Crystal & Space group & Case & Theory & Remark & Atomic spin population (Voronoi partitioning) [electrons] \\
\hline
4H-SiC & P63mc & Al on Si's site next to Al on Si's site, 4H polytype, charge 0, spin 1, on the quasi-cubic site of Si and the quasi-cubic site of Si, about Cs symmetry, nucleus: Si with 4 C at 1.86 to 1.90 Å, 3.75 Å from the atom with the most spin & PBEsol on HSE06 geometries & the ground state is unsure; probably depends on the cell's size & 0.008 \\
monoclinic HfO$_{2}$ & P2$_{1}$/c & complex formed by an oxygen-site vacancy and a substitutional tungsten impurity at the hafnium site, charge +1, spin 1/2, on the O site with 4 Hf at a mean 2.20 Å, about C1 symmetry, nucleus: Hf with 7 O at 2.04 to 2.23 Å, 3.38 Å from the atom with the most spin & DD-PBE0 on HSE06 geometries & - & 0.008 \\
Si & - & complex formed by substitutional germanium and substitutional gold, charge +1, spin 1, about Cs symmetry, nucleus: Si with 3 Si at 2.34 to 2.36 Å and 1 Au at 2.43 Å, 2.43 Å from the atom with the most spin & DD-PBE0 on HSE06 geometries & the ground state is unsure & 0.249 \\
ZrHfO$_{4}$ & Pc & complex formed by a substitutional silicon impurity at the hafnium site and a substitutional nitrogen impurity at the oxygen site, polar orthorhombic phase, Hf and Zr in alternate (001) planes, charge +2, spin 1/2, on the O site with 2 Hf and 2 Zr at a mean 2.19 Å, about C1 symmetry, nucleus: Hf with 7 O at 2.09 to 2.24 Å, 3.5 Å from the atom with the most spin & PBEsol on HSE06 geometries & - & 0.004 \\